DFT results

With RPBE//rev-vdW-DF2, we obtain for the formation of Mo(NH)Br* and HBr* from Mo(NH)Br2* and H* on the (001) facet of β-Mo2N terminated by both molybdenum and nitrogen (remark: this method puts whole depositions too far uphill) a reaction energy at infinite separation of the adsorbed species of 1.31 eV.

With CCSD(T)//ωB97X-D3(BJ), we obtain for the gas-phase dissociative electron attachment e⁻ + tBuCl → tBu⁻ + Cl (parent molecule: tert-butyl chloride) (remark: not checked against measurements) a 0 K thermochemical limit for the reaction of 3.63 eV.